Q: What does r2SCAN+rVV10 give for C₁₀H₆F₄O₄ (P2₁/c)?
A: The minimum C–H interatomic distance is 1.09 Å, the minimum C–O interatomic distance is 1.21 Å, the minimum C–F interatomic distance is 1.33 Å and the smallest carbon–carbon separation d_min is 1.38 Å.

Task: estimate the r2SCAN+rVV10 result for C₃₄H₂₂F₄ (P1̄).
Answer: minimum C–H interatomic distance 1.08 Å, smallest carbon–carbon separation d_min 1.35 Å and minimum C–F interatomic distance 1.35 Å

Task: estimate the DFT-r2SCAN result for Li₆Mg₃Tl (P2₁/m).
Answer: minimum Li–Tl interatomic distance 2.81 Å, smallest lithium–lithium separation d_min 2.90 Å and minimum Li–Mg interatomic distance 2.90 Å

Task: estimate the DFT-r2SCAN result for PdRh₃Zn₄ (I4/mmm).
Answer: minimum Rh–Zn interatomic distance 2.58 Å and minimum Pd–Zn interatomic distance 2.60 Å

Q: What does DFT-r2SCAN give for In₄Ni₂Y₅ (Pbam)?
A: The minimum Y–Ni interatomic distance is 2.75 Å, the minimum Ni–In interatomic distance is 2.82 Å and the minimum Y–In interatomic distance is 3.15 Å.

Task: estimate the r2SCAN+U result for V2MoSiO6 (P1).
Answer: minimum Si–O interatomic distance 1.75 Å, minimum V–O interatomic distance 1.93 Å and minimum Mo–O interatomic distance 2.10 Å

Q: What does DFT-r2SCAN give for MgNa₃Pu₂S₆ (C2/m)?
A: The minimum Mg–S interatomic distance is 2.67 Å, the minimum Pu–S interatomic distance is 2.74 Å and the minimum Na–S interatomic distance is 2.89 Å.

Task: estimate the DFT-r2SCAN result for As₂Pd₇SnTe₂ (I4/mmm).
Answer: minimum Pd–As interatomic distance 2.42 Å, minimum Pd–Te interatomic distance 2.69 Å and minimum Pd–Sn interatomic distance 2.80 Å

Task: estimate the r2SCAN+rVV10 result for AgAsFr₂S₄ (P1̄).
Answer: minimum As–S interatomic distance 2.16 Å, minimum Ag–S interatomic distance 2.46 Å and minimum Fr–S interatomic distance 3.46 Å

Q: What does DFT-r2SCAN give for Ca2LaSbO6 (R-3)?
A: The minimum Sb–O interatomic distance is 2.00 Å, the minimum Ca–O interatomic distance is 2.33 Å and the minimum La–O interatomic distance is 2.40 Å.

Q: What does DFT-r2SCAN give for Cu₂LaZn₃ (P6/mmm)?
A: The minimum Cu–Zn interatomic distance is 2.60 Å and the minimum La–Cu interatomic distance is 3.04 Å.

Q: What does DFT-r2SCAN give for MoNb₁₁ (Cmmm)?
A: The minimum Nb–Mo interatomic distance is 2.80 Å and the smallest niobium–niobium separation d_min is 2.82 Å.

Task: estimate the r2SCAN+U result for Ag₂BaCuF₆ (P2₁/c).
Answer: minimum Cu–F interatomic distance 1.90 Å, minimum Ag–F interatomic distance 2.35 Å and minimum Ba–F interatomic distance 2.56 Å

Q: What does DFT-r2SCAN give for Li2SnSiS4 (Cm)?
A: The minimum Si–S interatomic distance is 2.12 Å, the minimum Li–S interatomic distance is 2.46 Å and the minimum Sn–S interatomic distance is 2.66 Å.

Task: estimate the DFT-r2SCAN result for FeCo4Al (C2/m).
Answer: smallest cobalt–cobalt separation d_min 2.39 Å, minimum Fe–Co interatomic distance 2.45 Å and minimum Co–Al interatomic distance 2.49 Å

Q: What does DFT-r2SCAN give for AgS₄SiY (P2₁/m)?
A: The minimum Si–S interatomic distance is 2.07 Å, the minimum Ag–S interatomic distance is 2.57 Å and the minimum Y–S interatomic distance is 2.71 Å.